- amorphous Y0.6Si0.4O1.7 on GaN: r2SCAN (remark: a learned potential made the glass) gate dielectric density 4.06 g/cc, ion-clamped dielectric constant of the insulator 3.13
- amorphous Zr0.6Si0.4O2 on GaN: r2SCAN (remark: a learned potential made the glass) gate dielectric density 3.83 g/cc, ion-clamped dielectric constant of the insulator 3.32
- amorphous Al0.5Si0.5O0.39N0.91 on 4H-SiC: r2SCAN (remark: a learned potential made the glass) gate dielectric density 2.69 g/cc, ion-clamped dielectric constant of the insulator 3.42
- a-Hf2Ta2O9/GaN interface: r2SCAN (remark: a learned potential made the glass) gate dielectric density 7.56 g/cc, ion-clamped dielectric constant of the insulator 3.90